Simulation summary

| Compound | Symmetry | Case | Theory | Formation energy [eV per atom] |
|---|---|---|---|---|
| tetragonal Ba$_3$HfPb$_2$O$_9$ | P4/mmm, No. 123 | - | SevenNet-l3i5 (machine-learned potential) | -2.25 |
| monoclinic Sc$_2$InN$_3$ | C2/m, No. 12 | C2/m configuration, 44% heteroatomic pairs | GGA-PBEsol | -1.31 |
| rhombohedral Ta$_5$Nb$_3$C$_8$ | R$\bar{3}$m, No. 166 | - | GGA-PBEsol | -0.67 |
| orthorhombic TaSbO$_5$ | Cmmm, No. 65 | - | GGA-PBE | -1.97 |